Compound & Space group & System & Theory & Work function [eV] \\
\hline
Rh3Zn4 & R-3 & (3-2-12) surface & r2SCAN meta-GGA & 4.73 \\
lithium lanthanum palladium boride LiLaPd6B & P4/nmm, #129 & (101) surface & r2SCAN meta-GGA & 3.98 \\